Crystal	Symmetry	Case	Method	Result
ScFe2	Fd-3m	-	r²SCAN	density of states within about 0.2 eV of the Fermi energy 0.476 states/eV per atom; electron spin polarization in an energy window around E_F 38.30 %; largest atomic spin magnetic moment 2.184 μ_B
Na2CoRuO4	C2/m	+0.8% biaxial strain in the (100) plane	GGA-PBE	unit-cell parameter a 10.89 Å; length of lattice vector b 3.052 Å; lattice parameter c 5.340 Å; volumetric mass density 5.121 g/cm^3; avg. NN distance r_NN 2.136 Å; distance from cobalt to the closest atom in its first coordination shell 2.094 Å
O6Pb2SnTi	#25	-	GGA-PBEsol	unit-cell parameter a 3.998 Å; length of lattice vector b 7.935 Å; lattice parameter c 4.146 Å; volumetric mass density 8.548 g/cm^3; avg. NN distance r_NN 2.048 Å
AgNbO3	Pm-3m	on the lattice of NaNbO3	GGA-PBE	directional harmonic mean hole mass ⟨1/m_h*⟩⁻¹ 1.620 m0